Calculated properties

Task: estimate the DFT (r2SCAN) result for RhPd2Cu9 [P4/mmm, tetragonal].
Answer: ħω_p 5.67 eV, √⟨v_F²⟩ 5.67 ×10⁵ m/s, interconnect figure of merit ρλ 9.52 ×10⁻¹⁶ Ω m², ω_p,min 5.62 eV, ω_p,max 5.69 eV and ρλ along the most favorable axis 9.48 ×10⁻¹⁶ Ω m²

Q: What does DFT (r2SCAN) give for ScTiPt6 [P4/mmm, tetragonal]?
A: The ħω_p is 3.49 eV, the √⟨v_F²⟩ is 4.10 ×10⁵ m/s, the interconnect figure of merit ρλ is 18.9 ×10⁻¹⁶ Ω m², the ω_p,min is 3.36 eV, the ω_p,max is 3.56 eV and the ρλ along the most favorable axis is 18.2 ×10⁻¹⁶ Ω m².

Q: What does r2SCAN+rVV10 give for Th2GeSe [R-3m, rhombohedral]?
A: The ħω_p is 4.54 eV, the √⟨v_F²⟩ is 5.72 ×10⁵ m/s, the interconnect figure of merit ρλ is 14.9 ×10⁻¹⁶ Ω m², the ω_p,min is 4.25 eV, the ω_p,max is 4.67 eV and the ρλ along the most favorable axis is 14.5 ×10⁻¹⁶ Ω m².

Task: estimate the DFT (r2SCAN) result for MgCo2Ga [P4/mmm, tetragonal].
Answer: ħω_p 4.10 eV, √⟨v_F²⟩ 4.13 ×10⁵ m/s, interconnect figure of merit ρλ 13.1 ×10⁻¹⁶ Ω m², ω_p,min 3.93 eV, ω_p,max 4.42 eV and ρλ along the most favorable axis 11.2 ×10⁻¹⁶ Ω m²